First-principles data

At the r2SCAN (VASP) level, In on Ge's site at the intrinsic stacking fault on (111) in Ge [Fd-3m] (charge 0, with its carrier, as in a heavily doped crystal, relative to its site in the bulk) (remark: not checked against measurements) shows a site energy at 0.4 Å from the fault center (hexagonal stacking) of -0.101 eV, a site energy at 2.9 Å from the fault center (hexagonal stacking) of -0.072 eV, a site energy ΔE in a cubic (ABC) stacking environment, 3.7 Å from the central plane of the planar defect of -0.048 eV and a site energy ΔE in a cubic (ABC) stacking environment, 10.3 Å from the central plane of the planar defect of -0.005 eV.
At the HSE06 on r2SCAN geometries (VASP) level, Al_B at the (111) CTB in BP [F-43m, No. 216] (a rotation twin, charge 0, relative to its site in the bulk) (remark: not checked against measurements) shows an E_site (hexagonal stacking, 1.0 Å from the fault midplane toward the anion face) of -0.091 eV and an E_site at d = 1.6 Å from the fault center (cation-face side, cubic layer) of -0.099 eV.
According to PBEsol on rescaled r2SCAN geometries (VASP), interstitial B at the intrinsic stacking fault on (111) in Al [Fm-3m] (relative to its lowest site in the bulk) (remark: not checked against measurements) has a site energy at 0.0 Å from the fault center with 6 Al neighbors of -0.436 eV.
At the HSE06 on r2SCAN geometries (VASP) level, sulfur occupying the silicon site at a single Shockley fault with (3,1) stacking on the (0001) plane of SiC [P6_3mc, No. 186] (4H polytype, Zhdanov numbers counted towards the Si face, charge 0, relative to its cubic site in the bulk) (remark: not checked against measurements; a lower structure may be missing) shows a relative energy of the site in a cubic-stacked layer 0.9 Å from the fault centre towards the anion-terminated face of -0.060 eV and a site energy ΔE in a hexagonal (h) stacking environment, 1.6 Å from the centre of the planar defect towards the cation-terminated face of 0.026 eV.